{"formula": "tetragonal Zn4CuIr3", "sg": "I4/mmm, tetragonal", "xc": "r2SCAN+SOC", "density of states within about 0.2 eV of the Fermi level [states/eV per atom]": 0.386}